crystal; space group; system; functional; remark; result
Sc3Pt2Au; P4/mmm, No. 123; neutral Sc on the Pt site (Sc_{Pt}), supercell of 24 atoms; HISS; doubtful: the average over energy may be far from the value at the Fermi level itself, and can even change the other way; electronic DOS in a window of about ±0.4 eV centered on the Fermi energy 0.418 states/eV per atom
Nb9Bi2S16; Cm, No. 8; small pair separation; HSE06+D3(BJ); -; electronic DOS in a window of about ±0.4 eV centered on the Fermi energy 0.347 states/eV per atom
B2 IrAl; -; Ir-site Mo (Mo_{Ir}), 6.25% Mo doping; HSE06; -; electronic DOS in a window of about ±0.4 eV centered on the Fermi energy 0.144 states/eV per atom
CoSiGe; F-43m, No. 216; -; PBEsol; -; "electronic DOS in a window of about ±0.4 eV centered on the Fermi energy 0.420 states/eV per atom; ΔE_mix vs. Fm-3m CoSi2 and Fm-3m CoGe2 46.35 meV/atom"
Co3PtAl4; P4/mmm; Ni substituting for Co (site 3 of 3), 1 in 12; HSE06; -; electronic DOS in a window of about ±0.4 eV centered on the Fermi energy 0.242 states/eV per atom
MoRu2Ni2; I4mm, No. 107; Mo-site Pb (Pb_{Mo}), 1 of 5 replaced; r2SCAN+rVV10; -; electronic DOS in a window of about ±0.4 eV centered on the Fermi energy 1.198 states/eV per atom
Nb2Cr3Al; R-3m, No. 166; -; SCAN; -; electronic DOS in a window of about ±0.4 eV centered on the Fermi energy 0.593 states/eV per atom
Sr2Zn4AlSn3; P-4m2, No. 115; -; HSE06; -; electronic DOS in a window of about ±0.4 eV centered on the Fermi energy 0.188 states/eV per atom